DFT results

Crystal, Case, Theory, Remark, Mean length of the S-Al bonds to the surface [Å], Mean Bader charge of a molecule's largest adsorbed fragment [e], Change in the cell's dipole moment from the uninhibited surface (positive if its positive end points outward) [e Å]
amorphous Al2O3 with 7.2 OH per nm², "inhibitor layer of benzenethiol (bound by PhSH + OH* → C6H5S* + H2O), 1.11 nm² cell, 0.9 molecules per nm²", r2SCAN+rVV10, one patch of a glass that a learned potential made; the slab has a lower form, 2.38, -0.75, -0.19